Q: What does HSE06 give for a free-standing 2D crystal of Zr<sub>2</sub>TiMoSe<sub>8</sub> (C2/m) (number of layers: 1) (remark: doubtful: it includes the strain energy of another functional's geometry)?
A: The formation energy from the elements is -1.11 eV atom⁻¹.